When a PtCoO2(0001)/Ti3AlC(111) stack, fit 4 is calculated with r²SCAN+rVV10, the work of separation is 7.42 J/m2, the shortest distance across the interface is 2.32 Å and the contact potential is 0.746 eV.

We ran r²SCAN+rVV10 on a BaMgF4(010)/CuInSe2(110) stack and found that its work of separation is 0.528 J/m2, its shortest distance across the interface is 2.27 Å and its interface dipole barrier is -0.913 eV.